glassy GeSe, one N2 molecule, lowest-energy site in one cell, centered 3.34 Å from the nearest atom of the pristine glass, shortest contact N–Ge 3.35 Å by PBE0-D3(BJ) on r2SCAN+rVV10 geometries (remark: not checked against measurements; a learned potential made the glass) → solution energy E_sol (gas-phase reference, negative = bound) -0.24 eV
hexagonal NbB2 (P6/mmm, no. 191), In incorporated on the B sublattice by RPBE on r2SCAN geometries (remark: not checked against measurements) → solution energy of In relative to bulk In and bulk B 7.64 eV
Ta2C (P-3m1), interstitial Cd by PBEsol on r2SCAN geometries (remark: not checked against measurements; it pushes an atom of C off its site) → E_sol(Cd) vs. bulk Cd 8.09 eV
trigonal Ni2Al3 (P-3m1, no. 164), In incorporated on the Al sublattice, most stable of the symmetry-inequivalent sites, chemical-potential limits from the pure elements or the onset of spontaneous vacancies, other compounds neglected by DFT-r2SCAN (remark: not checked against measurements) → solution energy of In under Ni-rich conditions, relative to bulk In -0.08 eV, solution energy of In under Al-rich conditions, relative to bulk In 0.99 eV
cubic HfC (Fm-3m, no. 225), Nb incorporated on the Hf sublattice by RPBE on r2SCAN geometries (remark: not checked against measurements) → solution energy of Nb relative to bulk Nb and bulk Hf 0.55 eV
glassy InGaZnO4, one N2 molecule, lowest-energy site in one cell, centered 2.06 Å from the nearest atom of the pristine glass, shortest contact N–Zn 2.29 Å by PBE0-D3(BJ) on r2SCAN+rVV10 geometries (remark: not checked against measurements; a learned potential made the glass; bonds of the glass change) → solution energy E_sol (gas-phase reference, negative = bound) 1.68 eV
tetragonal NbAl3 (I4/mmm, no. 139), Sc incorporated on the Nb sublattice, chemical potentials bounded by the elemental phases or spontaneous vacancy formation, competing compounds not considered by DFT-r2SCAN (remark: not checked against measurements) → solution energy of Sc under Nb-rich conditions, relative to bulk Sc 0.73 eV, solution energy of Sc under Al-rich conditions, relative to bulk Sc -1.20 eV
cubic ZrC (Fm-3m, no. 225), Mg incorporated on the Zr sublattice, chemical potentials bounded by the elemental phases or spontaneous vacancy formation, competing compounds not considered by RPBE on r2SCAN geometries (remark: not checked against measurements) → solution energy of Mg under Zr-rich conditions, relative to bulk Mg 3.43 eV, solution energy of Mg under C-rich conditions, relative to bulk Mg 2.56 eV
hexagonal Ti3SiC2 (P6_3/mmc, no. 194), one O atom captured by the C monovacancy, O neighboring 6 Ti, incl. C vacancy formation, μ_O from H2O with H2 as product, μ_C from pure C by PBEsol on rescaled r2SCAN geometries (remark: not checked against measurements) → E_sol (no ZPE) -1.01 eV, solution energy including r2SCAN zero-point energy -1.23 eV
Ta5N6 (P63/mcm), interstitial Nb by PBEsol on r2SCAN geometries (remark: not checked against measurements) → E_sol(Nb) vs. bulk Nb 1.13 eV
amorphous TiSi2O6, one N2 molecule, at one cell's lowest site, centred 3.13 Å from the nearest atom of the undisturbed glass, closest contact N to O 3.10 Å by r2SCAN on r2SCAN+rVV10 geometries (remark: not checked against measurements; a learned potential made the glass) → solution energy E_sol (gas-phase reference, negative = bound) -0.07 eV
hexagonal TaN (P-62m, no. 189), K incorporated on the Ta sublattice, most stable of the symmetry-inequivalent sites by optB86b-vdW on r2SCAN geometries (remark: not checked against measurements; may not be converged with the cell's size) → solution energy of K relative to bulk K and bulk Ta 4.84 eV
hexagonal MoP (P-6m2, no. 187), one B atom captured by the Mo monovacancy, B coordinated by 3 P and 3 Mo, vacancy formation energy included, B from B2H6 releasing H2, removed Mo referenced to elemental Mo by r2SCAN+rVV10 on rescaled r2SCAN geometries (remark: not checked against measurements) → E_sol (no ZPE) 4.07 eV, solution energy including r2SCAN zero-point energy 3.72 eV
orthorhombic TiSi (Pnma, no. 62), Pd incorporated on the Ti sublattice by optB86b-vdW on r2SCAN geometries (remark: not checked against measurements) → solution energy of Pd relative to bulk Pd and bulk Ti 1.85 eV
orthorhombic ZrSi2 (Cmcm, no. 63), interstitial P atom, most stable configuration, P chemical potential from PH3 (reactant) and H2 (product) by PBEsol on rescaled r2SCAN geometries (remark: not checked against measurements) → E_sol (no ZPE) 2.81 eV, solution energy including r2SCAN zero-point energy 2.63 eV
RhAl (Pm-3m), Sc on Al's site, rich limits set by the pure elements or spontaneous vacancies, ignoring other compounds by DFT-r2SCAN (remark: not checked against measurements) → solution energy of Sc under Rh-rich conditions, relative to bulk Sc -2.03 eV, solution energy of Sc under Al-rich conditions, relative to bulk Sc -0.24 eV